DFT results

formula, space group, theory, result
MgAl2O4 spinel, Fd-3m, r2SCAN meta-GGA, energy liberated by reaction with solid H2O 0.14 eV per molecule; mass of H₂O taken up from ice in the first step relative to the material's initial mass 25.3 %
monazite LaCrO4, -, r2SCAN+U, energy liberated by reaction with solid H2O 0.45 eV per molecule